Computed values

[HSE06] tetragonal Sr3SnCl8 in I4/mmm: theoretical direct band gap = 5.06 eV, theoretical band gap in the presence of spin-orbit coupling = 4.54 eV, theoretical minimum direct band gap with spin-orbit coupling = 4.95 eV
[HSE06] cubic TiMnIrSi in F-43m: theoretical direct band gap = 1.91 eV, theoretical band gap in the presence of spin-orbit coupling = 1.25 eV, theoretical minimum direct band gap with spin-orbit coupling = 1.86 eV
[HSE06] trigonal Rb3AcU2O9 in P-3m1: theoretical direct band gap = 3.72 eV, theoretical band gap in the presence of spin-orbit coupling = 2.99 eV, theoretical minimum direct band gap with spin-orbit coupling = 3.00 eV
[HSE06] rhombohedral Ba7Pd(BO3)6 in R-3: theoretical direct band gap = 3.01 eV, theoretical band gap in the presence of spin-orbit coupling = 3.01 eV
[HSE06] RbLuO2 in R-3m: theoretical direct band gap = 5.16 eV, theoretical band gap in the presence of spin-orbit coupling = 4.97 eV, theoretical minimum direct band gap with spin-orbit coupling = 5.11 eV
[HSE06] Sr3Sn2MoO9 in C2/m: theoretical direct band gap = 1.85 eV
[HSE06] ThSnI6 in P-31c: theoretical direct band gap = 2.64 eV, theoretical band gap in the presence of spin-orbit coupling = 2.22 eV, theoretical minimum direct band gap with spin-orbit coupling = 2.46 eV
[HSE06] orthorhombic Ba2InSbTe5 in Pnma: theoretical direct band gap = 1.38 eV, theoretical band gap in the presence of spin-orbit coupling = 1.17 eV, theoretical minimum direct band gap with spin-orbit coupling = 1.24 eV
[HSE06] triclinic Fe5Ti3O12 in P1: theoretical direct band gap = 1.60 eV
[HSE06] triclinic C22H24CuN14O6 in P-1: theoretical direct band gap = 3.80 eV
[HSE06] cubic Rb2CeTeO6 in Fm-3m: theoretical direct band gap = 3.29 eV, theoretical band gap in the presence of spin-orbit coupling = 3.07 eV, theoretical minimum direct band gap with spin-orbit coupling = 3.18 eV
[r2SCAN+rVV10] monoclinic CsAgYBr5 in C2/c: theoretical direct band gap = 3.31 eV